formula & system & functional & remark & ¹⁷⁷Hf Fermi contact hyperfine interaction [MHz] & ¹⁷⁷Hf anisotropic hyperfine parameter b (A∥ = a + 2b) [MHz] \\
\hline
m-HfO$_2$ & ($\mathrm{Nb_{Hf}}$–$\mathrm{Va_{O}}$) defect complex, charge -2, spin 1/2, on the O site with 4 Hf at a mean 2.20 Å, about C1 symmetry, nucleus: Hf with 6 O at 2.10 to 2.22 Å, 3.09 Å from the atom with the most spin & PBEsol on HSE06 geometries & hardly checked against measurements for such a metal; the isotropic part lacks core polarization & 21.4 & -2.27 \\